Y8SiTe3S3 (space group R-3m); r2SCAN+rVV10; permittivity at 633 nm (ε1): 1.6; permittivity at 633 nm (ε2): 10
SrZn2Ge2 (space group I4/mmm); r2SCAN; bulk modulus: 61 GPa
Nb4NiInC2 (space group P-6m2); r2SCAN; electrons per atom (filled shells, In 5p): 2.1; band centre from the Fermi level (filled shells, In 5p): -3.35 eV; electrons per atom (filled shells, C 2p): 3.1; band centre from the Fermi level (filled shells, C 2p): -4.67 eV
HfRh4Zn2Ga (space group P4/mmm); r2SCAN; plasma frequency: 3.88 eV; rms Fermi velocity: 6.26 ×10⁵ m/s; resistivity times mean free path: 23.7 ×10⁻¹⁶ Ω m²; lowest plasma frequency: 3.82 eV; highest plasma frequency: 4.00 eV; resistivity times mean free path along best axis: 22.4 ×10⁻¹⁶ Ω m²
Y8Sn3Te4Se (space group R-3m); r2SCAN+rVV10; formation energy: -1.44 eV per atom
La2RuP (space group Amm2); r2SCAN; resistivity times mean free path along worst axis: 44.8 ×10⁻¹⁶ Ω m²
IrSF (space group P3m1); r2SCAN+rVV10; formation energy: -0.98 eV per atom
BaPt2GaGe (space group P4/nmm); r2SCAN; formation energy: -0.83 eV per atom
BaCaGa (space group C2/m); r2SCAN; interband ε2 (3 eV): 6.4; interband ε2 (5 eV): 3.3
YRh2Au (space group P4/mmm); r2SCAN; nearest neighbours (Rh–Au): 2.87 Å; nearest neighbours (Y–Rh): 2.87 Å
C17H14O6S (space group P-1); r2SCAN+rVV10 shifted to the HSE06 gap; onset of direct absorption at 1 per μm: 3.67 eV; computed onset above band gap: 0.12 eV; onset of direct absorption at 10 per μm: 4.00 eV; direct absorption at 589 nm: 0.00 per μm; efficiency of an ideal solar cell 0.5 μm thick by direct absorption: 0.6 %
ScPt2B (space group P6_222); r2SCAN; nearest neighbours (Pt–B): 2.04 Å; nearest neighbours (Sc–B): 2.89 Å
Sc8IrGa2 (space group C2/m); r2SCAN; plasma frequency: 1.30 eV; rms Fermi velocity: 1.75 ×10⁵ m/s; resistivity times mean free path: 56.1 ×10⁻¹⁶ Ω m²; lowest plasma frequency: 0.90 eV; highest plasma frequency: 1.55 eV; resistivity times mean free path along best axis: 40.5 ×10⁻¹⁶ Ω m²
Mn2Ru (space group Cmcm); r2SCAN; formation energy: -0.13 eV per atom
Mg2Ti2Pt3 (space group R3m); r2SCAN; formation energy: -0.86 eV per atom
Nb4WGe3 (space group I4/mcm); r2SCAN; electrons per atom (filled shells, Nb 4d): 4.3; band centre from the Fermi level (filled shells, Nb 4d): -2.51 eV; electrons per atom (filled shells, W 5d): 5.0; band centre from the Fermi level (filled shells, W 5d): -3.00 eV; electrons per atom (filled shells, Ge 4s): 1.2; band centre from the Fermi level (filled shells, Ge 4s): -9.80 eV